Calculated properties

| crystal | symmetry | theory | maximum clamped-ion Pockels coefficient [pm/V] |
|---|---|---|---|
| NaLiCO3 | P-62m | r²SCAN | 0.35 |
| Ca10O(PO4)6 | P-6 | r²SCAN | 0.54 |
| β-Ag3VO4 | - | r²SCAN | 1.81 |
| SnTaNbO6 | Cm | r²SCAN | 0.87 |
| K5Nb(CN)8 | I-4 | r²SCAN | 0.35 |
| Pb5Zr3Ti2O15 | Cmm2 | r²SCAN | 1.50 |
| SrIn2As2O7 | R32 | r²SCAN | 1.05 |